a-Ge<sub>2</sub>Ta<sub>2</sub>O<sub>9</sub> in contact with GaN by r2SCAN with hybrid band edges (remark: a learned potential made the glass; this method failed a lab check: barrier for electrons) → band offset CBM(Ge<sub>2</sub>Ta<sub>2</sub>O<sub>9</sub>) − CBM(GaN) 1.67 eV
trigonal Ti<sub>2</sub>O(0001) contact to c-BN(110) by r2SCAN+rVV10 with HSE06 band edges (remark: this method failed a lab check: a barrier's change between two metals on one substrate) → n-type Schottky barrier height 3.29 eV, p-type Schottky barrier height 2.51 eV
monoclinic TaTe<sub>2</sub>(20-1) contact to hexagonal GaS(0001) by r2SCAN+rVV10 with HSE06 band edges (remark: this method failed a lab check: a barrier's change between two metals on one substrate) → n-type Schottky barrier height 1.04 eV, p-type Schottky barrier height 1.23 eV
D03 LaMg<sub>3</sub>(100) contact to cubic CaO(100), lattice match 2 by r2SCAN+rVV10 with HSE06 band edges (remark: this method failed a lab check: a barrier's change between two metals on one substrate) → n-type Schottky barrier height 1.28 eV, p-type Schottky barrier height 4.03 eV
CsCl-type PrCd(100) contact to cubic NaCl(100), lattice match 2 by r2SCAN+rVV10 with HSE06 band edges (remark: this method failed a lab check: a barrier's change between two metals on one substrate; 4f levels left out) → n-type Schottky barrier height 0.744 eV, p-type Schottky barrier height 5.94 eV
Fm-3m Cu(100) on P63mc AlN(10-10), fit 2 by r2SCAN+rVV10 with HSE06 band edges (remark: this method failed a lab check: a barrier's change between two metals on one substrate) → n-type Schottky barrier height 3.11 eV, p-type Schottky barrier height 2.54 eV
bcc K(100) contact to rock-salt MgO(100) by r2SCAN+rVV10 with HSE06 band edges (remark: this method failed a lab check: a barrier's change between two metals on one substrate) → n-type Schottky barrier height 2.22 eV, p-type Schottky barrier height 4.48 eV
tetragonal CoSn<sub>2</sub>(110) contact to orthorhombic MoO<sub>3</sub>(100) by r2SCAN+rVV10 with HSE06 band edges (remark: this method failed a lab check: a barrier's change between two metals on one substrate) → n-type Schottky barrier height 0.263 eV, p-type Schottky barrier height 2.94 eV
fcc Ag(100) contact to α-NdB<sub>3</sub>O<sub>6</sub>(10-1) by r2SCAN+rVV10 with HSE06 band edges (remark: this method failed a lab check: a barrier's change between two metals on one substrate; 4f levels left out) → n-type Schottky barrier height 3.42 eV, p-type Schottky barrier height 4.02 eV
MAX-phase Ti<sub>2</sub>AlN(0001) contact to cubic SiGe(110) by r2SCAN+rVV10 with HSE06 band edges (remark: this method failed a lab check: a barrier's change between two metals on one substrate) → n-type Schottky barrier height 0.647 eV, p-type Schottky barrier height 0.361 eV
cubic ScAl<sub>3</sub>(100) contact to monoclinic HfO<sub>2</sub>(111) by r2SCAN+rVV10 with HSE06 band edges (remark: this method failed a lab check: a barrier's change between two metals on one substrate) → n-type Schottky barrier height 1.28 eV, p-type Schottky barrier height 4.39 eV
Nb(110)/BeO(11−20) by r2SCAN+rVV10 with HSE06 band edges → n-type Schottky barrier height 4.64 eV
cubic BaMoO<sub>3</sub>(100) contact to hexagonal CaP(10-10) by r2SCAN+rVV10 with HSE06 band edges (remark: this method failed a lab check: a barrier's change between two metals on one substrate) → n-type Schottky barrier height 0.709 eV, p-type Schottky barrier height 0.318 eV
film of IrO<sub>2</sub> on Si(111) by r2SCAN with HSE06 band edges (remark: this method failed a lab check: a barrier's change between two nitrides or other such compounds on Si or Ge) → n-type Schottky barrier height 0.565 eV, p-type Schottky barrier height 0.554 eV
fcc Al(111) contact to rhombohedral NiTiO<sub>3</sub>(0001) by r2SCAN+rVV10 with HSE06 band edges (remark: this method failed a lab check: a barrier's change between two metals on one substrate) → n-type Schottky barrier height 0.956 eV, p-type Schottky barrier height 3.21 eV
cubic TiN(100) contact to half-Heusler LiZnP(110) by r2SCAN+rVV10 with HSE06 band edges (remark: this method failed a lab check: a barrier's change between two metals on one substrate) → n-type Schottky barrier height 0.737 eV, p-type Schottky barrier height 1.12 eV